Calculated properties

adsorbed NHNH on Ni(111) by detailed balance with unit sticking on optB88-vdW//rev-vdW-DF2 (remark: the same calculation in rev-vdW-DF2 missed its lab check on binding energies) -> desorption rate constant at 200 °C, log10(k/s⁻¹) -1.7, desorption rate constant at 300 °C, log10(k/s⁻¹) 1.6, desorption rate constant at 400 °C, log10(k/s⁻¹) 3.9
SiClF3 adsorbed on Si-terminated TaSi2(10-12) by detailed balance with unit sticking on rev-vdW-DF2 (remark: this method missed its lab check on binding energies) -> desorption rate constant at 200 °C, log10(k/s⁻¹) 13.3, desorption rate constant at 300 °C, log10(k/s⁻¹) 13.6, desorption rate constant at 400 °C, log10(k/s⁻¹) 13.8
SiCl3F(ads) on Si-terminated MoSi2(112), tetragonal phase by detailed balance with unit sticking on r2SCAN+rVV10//rev-vdW-DF2 (remark: the same calculation in rev-vdW-DF2 missed its lab check on binding energies) -> desorption rate constant at 200 °C, log10(k/s⁻¹) 12.4, desorption rate constant at 300 °C, log10(k/s⁻¹) 12.9, desorption rate constant at 400 °C, log10(k/s⁻¹) 13.3
adsorbed CHCOH on Rh(111) by detailed balance with unit sticking on rev-vdW-DF2 (remark: this method missed its lab check on binding energies) -> desorption rate constant at 200 °C, log10(k/s⁻¹) -18.4, desorption rate constant at 300 °C, log10(k/s⁻¹) -12.1, desorption rate constant at 400 °C, log10(k/s⁻¹) -7.7
PH3 adsorbed on Al-terminated theta-CuAl2(001) by detailed balance with unit sticking on optB88-vdW//rev-vdW-DF2 (remark: the same calculation in rev-vdW-DF2 missed its lab check on binding energies) -> desorption rate constant at 200 °C, log10(k/s⁻¹) 10.2, desorption rate constant at 300 °C, log10(k/s⁻¹) 11.0, desorption rate constant at 400 °C, log10(k/s⁻¹) 11.5
adsorbed W(CH3)6 on W(110) by detailed balance with unit sticking on r2SCAN+rVV10//rev-vdW-DF2 (remark: the same calculation in rev-vdW-DF2 missed its lab check on binding energies) -> desorption rate constant at 200 °C, log10(k/s⁻¹) 5.2, desorption rate constant at 300 °C, log10(k/s⁻¹) 7.1, desorption rate constant at 400 °C, log10(k/s⁻¹) 8.4
PtI2/PtSi(011), Si-terminated, axes b < a < c by detailed balance with unit sticking on optB88-vdW//rev-vdW-DF2 (remark: the same calculation in rev-vdW-DF2 missed its lab check on binding energies) -> desorption rate constant at 200 °C, log10(k/s⁻¹) -30.1, desorption rate constant at 300 °C, log10(k/s⁻¹) -21.9, desorption rate constant at 400 °C, log10(k/s⁻¹) -16.1
CH3CCH adsorbate on Al3Ti(110), Al-terminated by detailed balance with unit sticking on rev-vdW-DF2 (remark: this method missed its lab check on binding energies) -> desorption rate constant at 200 °C, log10(k/s⁻¹) -4.1, desorption rate constant at 300 °C, log10(k/s⁻¹) -0.3, desorption rate constant at 400 °C, log10(k/s⁻¹) 2.3